First-principles data

Within LAK, Ge2Ni6Si2Ti (Amm2) is found to have an average DOS within approximately ±0.4 eV of the Fermi level of 0.535 states/eV per atom. Within HSE06 hybrid DFT, Se substituting for S in Y4SnN2S (P-6m2) (1 in 4) is found to have an average DOS within approximately ±0.4 eV of the Fermi level of 0.282 states/eV per atom. Y2Pd4InGe3 (C222) was studied in GGA-PBEsol, where its average DOS within approximately ±0.4 eV of the Fermi level equals 0.561 states/eV per atom. Within r²SCAN+rVV10, a neutral Te-on-P antisite (TeP) in CoPTe (Pmn21) (24-atom cell) is found to have an average DOS within approximately ±0.4 eV of the Fermi level of 0.343 states/eV per atom. A neutral Ag vacancy (next to 2 Ag and 10 Au) in Au13Ag3 (Amm2) (32-atom cell) was studied in MS0, where its average DOS within approximately ±0.4 eV of the Fermi level equals 0.277 states/eV per atom. Cl on the O site (ClO) in B2La5N4O2 (P-1) (1 in 4) was studied in OFR2, where its average DOS within approximately ±0.4 eV of the Fermi level equals 0.275 states/eV per atom. Within GGA-PBEsol, F on the O site (FO) (site 2 of 4) in IrO8Ti2W (Cmm2) (12.5% F) is found to have an average DOS within approximately ±0.4 eV of the Fermi level of 0.378 states/eV per atom. Within r2SCAN meta-GGA, a neutral Rh-on-Ti antisite in TiRh2Si (I4/mmm) (32-atom cell) is found to have an average DOS within approximately ±0.4 eV of the Fermi level of 0.435 states/eV per atom.